Relaxed structures from a DFT study of Ni on Ga's site in GaAlAs2 (P-4m2)

They can include metastable forms and reference structures, such as a clean host or a free molecule. Learned potentials proposed many of the starting structures, and made any amorphous part.

A periodic cell (Al12As24Ga11Ni, atomic moments summing to 1 μB), relaxed in HSE06:
48
Lattice="-4.0142 -8.0284 -5.6691 4.0142 -8.0284 5.6691 -8.0284 4.0142 5.6691" pbc="T T T"
Al -6.002 -6.042 -2.864
As -2.023 -12.053 -1.444
As -6.031 -8.029 -1.415
As -2.006 -8.028 -1.421
As -5.994 -4.021 -1.446
As -2.002 -4.004 -1.442
Ga -8.019 -8.043 0.031
Ga -4.018 -8.025 -0.006
Ga -7.99 -4.024 -0.021
Ga -4.002 -4.003 -0.016
As 0.015 -14.149 1.396
As -0.003 -10.063 1.408
As -4.022 -10.04 1.414
As -8.011 -6.02 1.431
As -4.016 -6.014 1.414
As -0.009 -5.996 1.408
As -8.005 -2.014 1.427
As -4.014 -1.997 1.415
As 0.017 -1.906 1.397
Al -2.012 -10.038 2.818
Al 1.992 -10.005 2.833
Al 1.982 -6.052 2.836
Al -10.038 -6.012 2.815
Al -6.013 -6.027 2.842
Al -2.013 -6.02 2.826
Al -10.033 -2.02 2.81
Al -6.007 -2.002 2.842
Al -1.984 -1.987 2.807
Al -6.005 -10.078 2.863
As -2.044 -8.032 4.241
As -2.008 -4.007 4.226
As -6.015 -12.04 4.333
As -6.022 -8.042 4.253
As 1.962 -8.028 4.277
As -6.016 -4.016 4.253
As -6.003 0.009 4.258
Ga -8.043 -8.087 5.644
Ga -0.039 -8.021 5.645
Ga -8.024 0.058 5.65
Ga -4.026 -8.025 5.687
Ga -8.031 -4.013 5.658
Ga -4.002 -4.013 5.672
Ga -0.006 -4.017 5.657
As -4.007 -6.011 7.116
As -0.009 -6.02 7.092
As -4.013 -2.03 7.123
Al -1.991 -5.982 8.536
Ni -4.046 -4.016 11.236

A periodic cell (Al12As24Ga11Ni, charge +2, atomic moments summing to 1.3 μB), relaxed in DD-RSH-CAM with forces of up to 0.14 eV/Å left:
48
Lattice="-4.0142 -8.0284 -5.6691 4.0142 -8.0284 5.6691 -8.0284 4.0142 5.6691" pbc="T T T"
Al -6.026 -6.028 -2.87
As -2.001 -12.059 -1.411
As -6.02 -8.034 -1.441
As -2.011 -8.028 -1.437
As -6.001 -4.015 -1.439
As -2.001 -4.001 -1.436
Ga -4.017 -12.027 -0.01
Ga -4.018 -8.021 -0.016
Ga -8.027 -4.019 -0.027
Ga -4.003 -4.017 -0.016
Ni 0.029 -0.078 0.051
As 0.012 -14.02 1.423
As -4.023 -10.029 1.432
As -0.004 -10.017 1.448
As -8.024 -6.025 1.424
As -4.017 -6.023 1.422
As 0.002 -6.039 1.439
As -8.02 -2.009 1.419
As -4.015 -2.013 1.417
As 0.007 -2.114 1.479
Al -6.033 -10.024 2.83
Al -2.02 -10.027 2.823
Al 2.003 -9.997 2.838
Al -10.023 -6.028 2.826
Al -6.02 -6.008 2.814
Al -2.014 -6.013 2.811
Al -10.026 -2.002 2.805
Al -6.017 -2.005 2.808
Al -2.019 -2.015 2.818
As -6.023 -8.015 4.245
As -2.021 -8.019 4.244
As -6.023 -4.009 4.233
As -2.012 -4.026 4.247
As -6.015 -0.003 4.23
As -6.021 -12.028 4.257
As 2.041 -8.009 4.303
Ga -0.006 -8.034 5.648
Ga -8.03 -4.012 5.643
Ga -8.022 -0.019 5.64
Ga -8.027 -8.017 5.659
Ga -4.019 -8.025 5.662
Ga -4.021 -4.008 5.659
Ga -4.013 0.004 5.655
As -4.025 -6.013 7.106
As -0.014 -6.013 7.095
As -4.018 -2.01 7.101
Al -2.023 -6.006 8.497
Al -6.022 -2.02 8.499

A periodic cell (Al12As24Ga11Ni, charge +1, atomic moments summing to 1.9 μB), relaxed in DD-RSH-CAM with forces of up to 0.11 eV/Å left:
48
Lattice="-4.0142 -8.0284 -5.6691 4.0142 -8.0284 5.6691 -8.0284 4.0142 5.6691" pbc="T T T"
Ni -3.978 -8.099 -5.609
Al -6.014 -6.001 -2.856
As -2.003 -12.069 -1.425
As -6.023 -8.02 -1.437
As -2.007 -8.02 -1.438
As -6.025 -3.996 -1.424
As -2.014 -3.984 -1.43
Ga -4.014 -8.027 -0.016
Ga -8.039 -4.011 -0.02
Ga -4.02 -4.009 -0.011
As -4.018 -10.033 1.417
As 0.002 -10.033 1.429
As -8.03 -6.022 1.427
As -4.017 -6.021 1.419
As 0.003 -6.031 1.434
As -8.029 -1.997 1.428
As -4.018 -2.001 1.427
As 0.006 -14.028 1.453
As -0.002 -2.098 1.499
Al -6.016 -10.059 2.821
Al -2.012 -10.03 2.81
Al -10.024 -6.033 2.833
Al -6.022 -6.018 2.813
Al -2.013 -6.021 2.813
Al -10.036 -1.983 2.816
Al -6.023 -1.994 2.814
Al -2.02 -2.014 2.834
As -6.03 -8.032 4.23
As -2.012 -8.028 4.238
As -6.024 -4.01 4.229
As -2.015 -4.03 4.244
As -6.025 0.014 4.233
As -6.044 -12.038 4.262
As 2.053 -8.028 4.29
Ga 0.013 -8.029 5.64
Ga -8.028 -4.012 5.646
Ga -8.035 -0.006 5.643
Ga -8.03 -8.04 5.657
Ga -4.02 -8.024 5.652
Ga -4.018 -4.014 5.657
Ga 0.002 -4.015 5.655
Ga -4.016 0.001 5.656
As -4.013 -6.02 7.1
As 0.001 -6.025 7.093
As -4.015 -2.012 7.096
Al -6.019 -5.975 8.492
Al -1.995 -5.983 8.488
Al -6.016 -2.043 8.496

A periodic cell (Al12As24Ga11Ni, atomic moments summing to 2.5 μB), relaxed in DD-RSH-CAM with forces of up to 0.33 eV/Å left:
48
Lattice="-4.0142 -8.0284 -5.6691 4.0142 -8.0284 5.6691 -8.0284 4.0142 5.6691" pbc="T T T"
Al -6.004 -5.998 -2.856
Al -2.018 -5.991 -2.848
As -2.004 -12.064 -1.431
As -6.026 -8.017 -1.445
As -2.013 -8.018 -1.444
As -6.029 -4 -1.429
As -2.005 -3.99 -1.424
Ga -4.02 -8.029 -0.01
Ga -8.046 -4.014 -0.017
Ga -4.023 -4.014 -0.009
Ni -11.999 -4.074 0.052
As 0.009 -14.021 1.432
As -4.017 -10.033 1.415
As 0.001 -10.036 1.427
As -8.032 -6.024 1.425
As -4.017 -6.022 1.42
As 0.002 -6.035 1.428
As -8.035 -2.001 1.421
As -4.018 -2.008 1.425
As -0.001 -2.083 1.482
Al -6.015 -10.058 2.829
Al -2.012 -10.03 2.819
Al 2.004 -9.994 2.838
Al 2.007 -6.06 2.84
Al -10.032 -6.035 2.837
Al -6.025 -6.018 2.822
Al -2.011 -6.023 2.821
Al -6.027 -1.996 2.818
Al -2.014 -2.014 2.835
As -6.037 -12.041 4.24
As -6.017 -8.031 4.224
As -2.007 -8.028 4.234
As -6.028 -4.008 4.228
As -2.016 -4.025 4.238
As -6.022 0.013 4.224
As 2.049 -8.031 4.279
Ga 0.014 -8.034 5.649
Ga -8.024 -8.027 5.651
Ga -4.011 -8.019 5.661
Ga -8.035 -4.019 5.656
Ga -4.018 -4.012 5.662
Ga 0 -4.017 5.661
Ga -8.024 -0.004 5.659
Ga -4.018 -0.003 5.662
As -4.016 -6.016 7.099
As 0.007 -6.029 7.087
As -4.017 -2.011 7.098
Al -1.992 -5.987 8.491

A periodic cell (Al12As24Ga11Ni, charge -1, atomic moments summing to 1.9 μB), relaxed in DD-RSH-CAM with forces of up to 0.13 eV/Å left:
48
Lattice="-4.0142 -8.0284 -5.6691 4.0142 -8.0284 5.6691 -8.0284 4.0142 5.6691" pbc="T T T"
Al -5.985 -6.007 -2.855
Al -2.037 -10.056 -2.835
Al -2.047 -6 -2.848
As -2.006 -12.059 -1.434
As -6.025 -8.024 -1.443
As -2.012 -8.024 -1.448
As -6.007 -4.012 -1.425
As -1.996 -4.003 -1.432
Ga -0.005 -12.059 0.008
Ga -4.016 -8.023 -0.006
Ga -0.011 -8.028 -0.001
Ga -8.022 -4.012 -0.006
Ga -4.005 -4.006 -0.001
Ga 0 -3.997 0.016
As 0.002 -14.075 1.402
As -4.009 -10.026 1.414
As -0.007 -10.039 1.412
As -8.039 -6.02 1.432
As -4.02 -6.017 1.428
As -0.007 -6.022 1.417
As -8.04 -2.005 1.433
As -4.013 -2.005 1.437
As 0.009 -1.996 1.427
Al -6.005 -10.049 2.831
Al -2.006 -10.037 2.833
Al 1.982 -10.009 2.845
Al -6.031 -6.022 2.834
Al -2.009 -6.023 2.834
Al -6.027 -2 2.833
Al -1.977 -2.014 2.821
Al 1.983 -6.058 2.852
As -5.953 -12.04 4.208
As -6.031 -8.031 4.23
As -2.026 -8.03 4.237
As -6.028 -4.011 4.236
As -2.014 -4.016 4.24
As -6.025 0.007 4.232
As 1.991 -8.039 4.253
Ni -7.96 -12.069 5.619
Ga -4.025 -8.025 5.669
Ga -0.001 -8.034 5.655
Ga -4.016 -4.014 5.674
Ga 0.003 -4.02 5.67
Ga -4.017 0.001 5.668
As -4.021 -6.021 7.109
As 0.012 -6.036 7.088
As -4.022 -2.008 7.108
Al -1.984 -6.003 8.499

A periodic cell (Al12As24Ga11Ni, charge -2, atomic moments summing to 1 μB), relaxed in DD-RSH-CAM with forces of up to 0.13 eV/Å left:
48
Lattice="-4.0142 -8.0284 -5.6691 4.0142 -8.0284 5.6691 -8.0284 4.0142 5.6691" pbc="T T T"
Al -5.955 -5.998 -2.874
Al -2.074 -5.984 -2.857
Al -2.066 -10.07 -2.849
As -6.023 -8.022 -1.453
As -2.014 -8.023 -1.464
As -1.999 -12.069 -1.435
As -6.01 -4.011 -1.425
As -1.991 -3.992 -1.435
Ga 0.003 -12.075 0.019
Ga -4.014 -8.025 -0.014
Ga -0.019 -8.025 -0.007
Ga -8.039 -4.003 -0.019
Ga -4.003 -4 -0.007
Ga -0.001 -3.976 0.026
As 0.009 -14.109 1.375
As -4.012 -10.026 1.413
As 0 -10.037 1.405
As -8.045 -6.016 1.431
As -4.02 -6.016 1.425
As -0.003 -6.019 1.41
As -8.044 -2.002 1.441
As -4.008 -2.006 1.442
As 0.004 -1.968 1.406
Al -2.001 -10.039 2.829
Al -6.036 -6.03 2.831
Al -2.004 -6.027 2.831
Al -6.026 -1.989 2.832
Al -1.952 -2.022 2.812
Al -6.002 -10.093 2.852
Al 1.981 -9.974 2.862
Al 1.981 -6.091 2.866
As -6.027 -8.041 4.223
As -2.027 -8.033 4.238
As -6.031 -4.011 4.229
As -2.02 -4.021 4.241
As -6.025 0.02 4.23
As -6.023 -12.041 4.265
As 2.044 -8.037 4.29
Ga 0.015 -8.038 5.644
Ga -4.027 -8.022 5.675
Ga -4.021 -4.017 5.676
Ga 0.005 -4.027 5.668
Ga -4.013 0.001 5.666
As -4.017 -6.018 7.118
As 0.016 -6.04 7.093
As -4.019 -2.01 7.111
Al -1.974 -5.96 8.518
Ni -3.965 -4.051 11.288

A periodic cell (Al12As24Ga11Ni, charge +3), relaxed in DD-RSH-CAM:
48
Lattice="-4.0142 -8.0284 -5.6691 4.0142 -8.0284 5.6691 -8.0284 4.0142 5.6691" pbc="T T T"
Ni -3.942 -8.037 -5.565
Al -6.07 -6.055 -2.863
As -6.019 -4.025 -1.457
As -2.006 -12.027 -1.404
As -6.017 -8.047 -1.434
As -2.006 -8.036 -1.432
As -2.013 -4.033 -1.438
Ga -4.012 -8.019 -0.013
Ga -8.05 -4.02 -0.024
Ga -4.025 -4.02 -0.019
As -0.034 -13.993 1.418
As -4.023 -10.031 1.437
As -8.017 -6.022 1.417
As -4.013 -6.02 1.423
As 0.013 -2.08 1.405
As -8.024 -2.012 1.408
As -4.018 -2.016 1.405
As 0.016 -10.003 1.48
As 0.02 -6.045 1.467
Al -6.041 -10.029 2.835
Al -2.02 -10.037 2.822
Al -10.033 -6.013 2.804
Al -6.018 -6.004 2.816
Al -2.009 -6.001 2.815
Al -10.036 -2.032 2.79
Al -6.019 -2.02 2.802
Al -2.01 -1.999 2.792
As -6.021 -8.011 4.246
As -2.007 -8.014 4.239
As -6.024 -4.01 4.239
As -2.006 -4.002 4.239
As -6.017 -0.031 4.237
As -6.07 -12.051 4.255
As 2.113 -7.991 4.326
Ga -8.029 -0.034 5.639
Ga -8.029 -8.004 5.655
Ga -4.011 -8.037 5.654
Ga 0.022 -8.037 5.654
Ga -8.026 -4.012 5.652
Ga -4.019 -4.008 5.657
Ga -0.013 -4.006 5.662
Ga -4.012 0.006 5.659
As -4.028 -6.014 7.09
As -0.045 -6.006 7.098
As -4.007 -2.006 7.097
Al -5.988 -6.018 8.526
Al -2.052 -6.05 8.499
Al -5.992 -1.99 8.508

A periodic cell (Al12As24Ga11Ni, charge -3), relaxed in DD-RSH-CAM with forces of up to 0.12 eV/Å left:
48
Lattice="-4.0142 -8.0284 -5.6691 4.0142 -8.0284 5.6691 -8.0284 4.0142 5.6691" pbc="T T T"
Al -2.116 -10.052 -2.876
Al -5.937 -5.987 -2.897
Al -2.106 -5.967 -2.856
As -6.018 -8.011 -1.459
As -2.019 -8.015 -1.462
As -2.004 -12.052 -1.445
As -6.017 -4.002 -1.427
As -1.995 -3.979 -1.421
Ga -0.014 -12.07 0.048
Ga -8.025 -8.027 0.004
Ga -4.016 -8.028 -0.005
Ga -0.015 -8.01 -0.004
Ga -8.056 -3.991 -0.028
Ga -4.013 -3.999 0
Ga 0.004 -3.941 0.051
As 0.011 -14.136 1.335
As 0.003 -1.853 1.31
As -4.029 -10.033 1.431
As 0.005 -10.009 1.421
As -8.056 -6.005 1.438
As -4.027 -6.015 1.438
As 0.001 -6.009 1.425
As -4 -2.001 1.447
As -8.054 -1.993 1.456
Al -2.005 -10.027 2.831
Al -6.049 -6.029 2.84
Al -2.004 -6.026 2.842
Al -6.025 -1.968 2.833
Al -1.909 -2.005 2.781
Al -6.013 -10.114 2.903
Al 1.986 -9.938 2.898
Al 1.982 -6.111 2.901
As -6.04 -8.031 4.244
As -6.026 -4 4.229
As -2.016 -4.007 4.233
As -6.024 0.032 4.24
As -2.01 -8.03 4.251
As -6.127 -12.031 4.361
As 2.179 -8.028 4.355
Ga 0.092 -8.053 5.606
Ni -7.992 -11.99 5.683
Ga -4.022 -8.016 5.679
Ga -4.014 -4.013 5.683
Ga 0.009 -4.028 5.67
As -4.015 -6.012 7.136
As 0.011 -6.044 7.095
As -4.019 -2.006 7.129
Al -1.973 -5.916 8.557

A periodic cell (Al12As24Ga11Ni, charge +1), relaxed in DD-RSH-CAM:
48
Lattice="-4.0142 -8.0284 -5.6691 4.0142 -8.0284 5.6691 -8.0284 4.0142 5.6691" pbc="T T T"
Al -6 -6.021 -2.879
As -2.012 -12.049 -1.425
As -6.027 -8.015 -1.43
As -2.009 -8.021 -1.433
As -5.996 -4.015 -1.435
As -2.008 -4.014 -1.444
Ga -4.014 -12.037 -0.005
Ga -4.017 -8.023 -0.009
Ga -8.004 -4.023 -0.012
Ga -4.006 -4.008 -0.01
As -0.013 -14.133 1.356
As -4.012 -10.028 1.426
As -0.003 -10.045 1.43
As -8.023 -6.019 1.441
As -4.014 -6.014 1.428
As 0.008 -6.03 1.449
As -8.03 -2 1.428
As -4.018 -2.004 1.438
As 0.004 -1.998 1.424
Al -6.006 -10.048 2.844
Al -2.009 -10.03 2.825
Al 1.992 -9.995 2.838
Al -10.043 -6.024 2.816
Al -6.016 -6.017 2.829
Al -2.011 -6.01 2.825
Al -10.068 -2.021 2.777
Al -6.026 -1.998 2.824
Al -1.996 -1.993 2.814
Al 2.01 -6.039 2.855
As -6.024 -8.024 4.24
As -2.026 -8.021 4.242
As -6.02 -4.008 4.241
As -2.008 -4.009 4.239
As -6.023 0.009 4.248
As -5.973 -12.032 4.288
As 1.987 -8.037 4.321
Ga -8.03 -8.047 5.654
Ga -4.022 -8.021 5.661
Ga -0.021 -8.023 5.66
Ga -8.029 -4.013 5.656
Ga -4.014 -4.007 5.666
Ga -8.032 0.002 5.656
Ga -4.016 -0.001 5.668
As -4.021 -6.013 7.117
As -0.011 -6.017 7.108
As -4.012 -2.014 7.123
Al -2.005 -5.988 8.513
Ni -3.984 -4.108 11.235

A periodic cell (Al12As24Ga11Ni, atomic moments summing to 1.3 μB), relaxed in DD-RSH-CAM:
48
Lattice="-4.0142 -8.0284 -5.6691 4.0142 -8.0284 5.6691 -8.0284 4.0142 5.6691" pbc="T T T"
Al -2.028 -6.007 -2.851
Al -2.032 -10.046 -2.839
Al -6.005 -6.016 -2.845
As -2.008 -12.061 -1.432
As -6.027 -8.028 -1.431
As -2.009 -8.022 -1.44
As -6.011 -4.01 -1.423
As -2.001 -3.998 -1.428
Ga -4.014 -8.023 -0.009
Ga -8.025 -4.015 -0.009
Ga -4.009 -4.007 -0.005
Ga -0.004 -3.995 0.006
As -0.006 -14.076 1.429
As -4.002 -10.027 1.408
As 0.001 -10.044 1.426
As -8.042 -6.02 1.434
As -4.02 -6.018 1.427
As -0.002 -6.023 1.431
As -8.035 -2.004 1.432
As -4.022 -2.002 1.434
As -0.023 -1.99 1.459
Al -6.001 -10.04 2.809
Al -2.007 -10.038 2.828
Al 2 -10.004 2.838
Al 2 -6.06 2.844
Al -6.03 -6.019 2.828
Al -2.013 -6.026 2.83
Al -6.029 -1.998 2.831
Al -2.012 -2.018 2.839
As -5.958 -12.03 4.193
As -6.025 -8.033 4.229
As -2.021 -8.033 4.24
As -6.026 -4.011 4.236
As -2.016 -4.027 4.247
As -6.027 0.013 4.241
As 2.011 -8.036 4.276
Ga 0.002 -8.03 5.649
Ga -8.028 -8.05 5.66
Ga -4.023 -8.026 5.666
Ga -8.035 -4.015 5.657
Ga -4.017 -4.015 5.67
Ga 0.001 -4.021 5.667
Ga -4.016 0.001 5.667
As -4.015 -6.022 7.106
As 0.01 -6.035 7.092
As -4.019 -2.01 7.102
Al -1.987 -6.005 8.488
Ni -3.942 -4.04 11.274
